{"formula": "alpha-Al2O3", "sg": "R-3c", "case": "Y on Al's site next to a vacancy of O, charge -1, spin 1/2, about C1 symmetry, nucleus: O with 4 Al at 1.83 to 1.98 Å, 3.15 Å from the atom with the most spin", "xc": "PBEsol on HSE06 geometries", "a_iso(¹⁷O) [MHz]": -41.0, "axial component of the ¹⁷O hyperfine tensor, (A∥ − A_iso)/2 [MHz]": -3.57, "oxygen-17 quadrupole coupling constant (QCC) [MHz]": 1.91, "site spin magnetisation (Voronoi-cell integration) [electrons]": 0.035}
{"formula": "HfZrO4 (HZO)", "sg": "Pc, no. 7", "case": "Mg_{Hf}-Va_{O} pair, polar orthorhombic phase, Hf and Zr in alternate (001) planes, charge +1, spin 1/2, on the O site with 2 Hf and 1 Zr at a mean 2.11 Å, about C1 symmetry, nucleus: O with 2 Hf at 2.15 to 2.22 Å and 2 Zr at 2.20 to 2.22 Å, 2.73 Å from the atom with the most spin", "xc": "DD-PBE0 on HSE06 geometries", "remark": "this charge is never the stable one", "a_iso(¹⁷O) [MHz]": -2.44, "axial component of the ¹⁷O hyperfine tensor, (A∥ − A_iso)/2 [MHz]": -3.89, "oxygen-17 quadrupole coupling constant (QCC) [MHz]": -1.63, "site spin magnetisation (Voronoi-cell integration) [electrons]": 0.019}
{"formula": "monoclinic zirconia", "case": "C_{O}-Sc_{Zr} pair, charge +1, spin 1, on the O site with 3 Zr at a mean 2.09 Å, about C1 symmetry, nucleus: O with 3 Zr at 2.04 to 2.13 Å, 2.74 Å from the atom with the most spin", "xc": "r2SCAN on HSE06 geometries", "remark": "in a test radical the isotropic part was over 25% off the all-electron value", "a_iso(¹⁷O) [MHz]": -9.38, "axial component of the ¹⁷O hyperfine tensor, (A∥ − A_iso)/2 [MHz]": -3.60}
{"formula": "monoclinic gallium oxide", "case": "Fe_{Ga}-Mg_{Ga} pair, charge 0, spin 2, on the Ga site with 6 O at a mean 2.00 Å and the Ga site with 6 O at a mean 2.00 Å, about C1 symmetry, nucleus: O with 2 Ga at 1.87 to 1.99 Å and 1 Fe at 1.89 Å, 1.89 Å from the atom with the most spin", "xc": "DD-PBE0 on HSE06 geometries", "a_iso(¹⁷O) [MHz]": -8.60, "axial component of the ¹⁷O hyperfine tensor, (A∥ − A_iso)/2 [MHz]": -2.40, "oxygen-17 quadrupole coupling constant (QCC) [MHz]": 5.59, "site spin magnetisation (Voronoi-cell integration) [electrons]": 0.036}
{"formula": "m-hafnium oxide", "case": "Ba_{Hf}-Nb_{Hf} pair, charge -2, spin 1/2, about C1 symmetry, nucleus: O with 1 Nb at 1.92 Å, 1 Hf at 1.98 Å and 1 Ba at 2.37 Å, 1.92 Å from the atom with the most spin", "xc": "HSE06 hybrid DFT", "a_iso(¹⁷O) [MHz]": 2.79, "axial component of the ¹⁷O hyperfine tensor, (A∥ − A_iso)/2 [MHz]": -1.50, "oxygen-17 quadrupole coupling constant (QCC) [MHz]": 2.75, "quadrupole asymmetry parameter": 0.39, "site spin magnetisation (Voronoi-cell integration) [electrons]": 0.006, "PAW-sphere p spin population of the atom [electrons]": -0.009}
{"formula": "wurtzite ZnO", "sg": "P63mc", "case": "Mg on Zn's site next to Sn on Zn's site, charge +1, spin 1/2, about Cs symmetry, nucleus: O with 1 Mg at 2.02 Å, 1 Sn at 2.02 Å and 2 Zn at 2.05 Å, 2.02 Å from the atom with the most spin", "xc": "PBEsol on HSE06 geometries", "remark": "probably depends on the cell's size", "a_iso(¹⁷O) [MHz]": -82.5, "axial component of the ¹⁷O hyperfine tensor, (A∥ − A_iso)/2 [MHz]": -6.53, "oxygen-17 quadrupole coupling constant (QCC) [MHz]": -3.44, "site spin magnetisation (Voronoi-cell integration) [electrons]": 0.055}
{"formula": "hafnon (hafnium silicate)", "case": "vanadium on the Hf site, charge -1, spin 1, about Cs symmetry, nucleus: O with 1 Si at 1.62 Å, 1 Hf at 2.10 Å and 1 V at 2.28 Å, 2.28 Å from the atom with the most spin", "xc": "r2SCAN on HSE06 geometries", "remark": "in a test radical the isotropic part was over 25% off the all-electron value", "a_iso(¹⁷O) [MHz]": 0.97, "axial component of the ¹⁷O hyperfine tensor, (A∥ − A_iso)/2 [MHz]": 0.77}
{"formula": "A-lanthanum oxide", "case": "Fe_{La} defect, charge 0, spin 5/2, about C3v symmetry, nucleus: O with 1 Fe at 1.90 Å and 3 La at 2.51 to 2.59 Å, 1.9 Å from the atom with the most spin, mean of 3 alike", "xc": "HSE06 hybrid DFT", "a_iso(¹⁷O) [MHz]": -9.61, "axial component of the ¹⁷O hyperfine tensor, (A∥ − A_iso)/2 [MHz]": -1.23, "oxygen-17 quadrupole coupling constant (QCC) [MHz]": -1.70, "quadrupole asymmetry parameter": 0.46, "site spin magnetisation (Voronoi-cell integration) [electrons]": 0.189, "spin-up minus spin-down s occupation in the atom's PAW sphere [electrons]": 0.006}
{"formula": "MgO", "sg": "Fm-3m", "case": "Ti on Mg's site, charge +1, spin 1/2, about D4h symmetry, nucleus: O with 1 Ti at 2.01 Å and 5 Mg at 2.14 to 2.21 Å, 2.01 Å from the atom with the most spin, mean of 2 alike", "xc": "PBEsol on HSE06 geometries", "a_iso(¹⁷O) [MHz]": 1.70, "axial component of the ¹⁷O hyperfine tensor, (A∥ − A_iso)/2 [MHz]": -0.48, "oxygen-17 quadrupole coupling constant (QCC) [MHz]": -0.08, "site spin magnetisation (Voronoi-cell integration) [electrons]": -0.006}